We ran LAK with a full core hole on r²SCAN geometries on an O atom (neighbours Ga at 1.85 Å (which has 4 O), Zn at 1.94 Å (4 O), In at 2.15 Å (4 O); 2.47 Å from the defect) at an O vacancy (charge +2; the missing O was bonded to 1 In, 1 Ga and 1 Zn; nearest metals In at 2.3 Å, Zn at 2.4 Å, Ga at 2.8 Å, In at 3.1 Å and Ga at 3.4 Å) in amorphous InGaZnO4 of low density (5.24 g/cm³) (1 eV broadening, energy scale calibrated to ZnO's measured peak) (remark: such values missed their lab check; a learned potential made the glass) and found that its leading-edge position of the O K-edge XAS at σ_abs = 0.25 Mb is 531.45 eV, its center of gravity of the O K-edge absorption from 528 to 548 eV is 538.18 eV, its X-ray absorption peak energy E_p (O K edge, 1st of 4 peaks) is 532.8 eV, its energy of the 2nd of 4 peaks in the O K-edge XANES is 534.4 eV, its energy position of peak 3 of 4 in the O K-edge absorption spectrum is 537.0 eV and its location of the 4th of 4 maxima in the O K-edge absorption cross-section is 544.0 eV.